[GGA-PBEsol] Ti4Fe3Co (space group Im-3m, no. 229): density of states within about 0.4 eV of the Fermi level = 0.617 states/eV per atom, spin polarisation near the Fermi level = 19.17 %, largest spin moment on one atom = 0.562 μB, energy of mixing from TiFe and TiCo in the Pm-3m structure = 3.094 meV/atom
[DFT-LDA] Na2Al2SiGe (space group P4mm), neutral Na-on-Ge antisite, 24-atom cell: density of states within about 0.4 eV of the Fermi level = 0.252 states/eV per atom
[GGA-PBE] niobium gallium carbide MAX phase (space group P6_3/mmc, no. 194): density of states within about 0.4 eV of the Fermi level = 0.394 states/eV per atom
[r2SCAN+SOC] ReMoO6 (space group P4/nmm), Ta substituting for Re, 1 in 4: density of states within about 0.4 eV of the Fermi level = 0.145 states/eV per atom
[r²SCAN] MoSiC2 (space group P-4m2, no. 115), In(Mo) defect, site fraction 1/8: density of states within about 0.4 eV of the Fermi level = 0.566 states/eV per atom
[rev-vdW-DF2] TiMoS2Se2 (space group P3m1, no. 156): density of states within about 0.4 eV of the Fermi level = 0.306 states/eV per atom
[optB88-vdW] TlPb (space group R-3m, no. 166), Ga(Tl) defect, 25% Ga doping: density of states within about 0.4 eV of the Fermi level = 0.492 states/eV per atom
[rSCAN] LuLaTe6, atomically thin sheet, at an in-plane biaxial strain of +2.4% (remark: doubtful): density of states within about 0.4 eV of the Fermi level = 0.274 states/eV per atom
[GGA-PBE] WC-type niobium(III) nitride, (0001) biaxial strain, ε∥ = +1.5%: density of states within about 0.4 eV of the Fermi level = 0.139 states/eV per atom
[r²SCAN] FeCo2NiB4 (space group Amm2, no. 38), neutral V(B) defect (next to 2 B, 3 Co, 2 Fe and 2 Ni), periodic cell with 24 atoms (remark: doubtful): density of states within about 0.4 eV of the Fermi level = 0.473 states/eV per atom, spin polarisation near the Fermi level = -20.22 %, net spin moment of the cell = 4.265 μB, largest spin moment on one atom = 1.623 μB
[GGA-PBEsol] NbZrO4 (space group P-4m2, no. 115) (remark: doubtful): density of states within about 0.4 eV of the Fermi level = 0.503 states/eV per atom
[GGA-PBEsol] TiTaC2 (space group R-3m), S substituting for C, 12.5% S: density of states within about 0.4 eV of the Fermi level = 0.294 states/eV per atom
[GGA-PBEsol] V2MoRu (space group Fm-3m, no. 225), neutral v(Mo) defect, periodic cell with 32 atoms: density of states within about 0.4 eV of the Fermi level = 0.642 states/eV per atom
[GGA-PBE] La2Ag4MgIn (space group P4/mmm, no. 123): density of states within about 0.4 eV of the Fermi level = 0.631 states/eV per atom, energy of mixing from LaAg2In and LaAg2Mg in the Fm-3m structure = 3.219 meV/atom
[vdW-DF-C09] SbTe2I (space group Pmma), neutral Sb vacancy, 32-atom cell: density of states within about 0.4 eV of the Fermi level = 0.438 states/eV per atom
[r²SCAN] NaLiBa5CaN2 (space group Amm2): density of states within about 0.4 eV of the Fermi level = 0.687 states/eV per atom
[GGA-PBE] B2 PdCu, neutral V(Cu) defect, periodic cell with 32 atoms (remark: doubtful): density of states within about 0.4 eV of the Fermi level = 0.731 states/eV per atom
[GGA-PBEsol] PdPtTe2Se2 (space group P3m1, no. 156), S(Se) defect (next to 3 Pt), 25% S doping: density of states within about 0.4 eV of the Fermi level = 0.375 states/eV per atom
[GGA-PBEsol] Hf2TiCN2 (space group P3m1, no. 156): density of states within about 0.4 eV of the Fermi level = 0.297 states/eV per atom
[r²SCAN] C15 YIr2 (space group Fd-3m), Co substituting for Ir, 1 in 16: density of states within about 0.4 eV of the Fermi level = 0.732 states/eV per atom
[GGA-PBE] Ti3WC2 (space group Ima2), neutral C vacancy (next to 4 Ti and 2 W), 24-atom cell: density of states within about 0.4 eV of the Fermi level = 0.697 states/eV per atom
[r²SCAN] C15 Laves phase TaV2 (remark: doubtful): density of states within about 0.4 eV of the Fermi level = 0.994 states/eV per atom
[rSCAN] ZrN (zirconium(III) nitride) (space group Immm, no. 71): density of states within about 0.4 eV of the Fermi level = 0.326 states/eV per atom
[revTPSS] Hf3C2N (space group I4/mmm, no. 139), Zr(Hf) defect (next to 2 C and 4 N), site fraction 1/15: density of states within about 0.4 eV of the Fermi level = 0.198 states/eV per atom